{"formula": "PdSe2", "sg": "Pa-3", "case": "(100) surface, 9.5 Å film", "xc": "PW91", "remark": "doubtful: it includes the strain energy of another functional's geometry", "surface energy per unit area [J m⁻²]": 0.09}
{"formula": "In4GaAs5", "sg": "Imm2, No. 44", "case": "Sn replacing As (SnAs) (next to 4 In), 10% Sn", "xc": "r2SCAN", "calculated energy separation between the highest filled and lowest empty states [eV]": 0.000}
{"formula": "GaAlP2", "sg": "P3m1", "case": "(11-20) surface, 5.8 Å film", "xc": "PET-OMat-S (machine-learned potential)", "surface energy per unit area [J m⁻²]": 0.78}
{"formula": "(001) ScTaO4 surface", "sg": "C2/m, No. 12", "case": "13.0 Å film", "xc": "MACE-MPA-0 (machine-learned potential)", "surface energy per unit area [J m⁻²]": 0.63}